- Na4CuCoS4 (space group I222): r2SCAN enthalpy of formation -0.94 eV/atom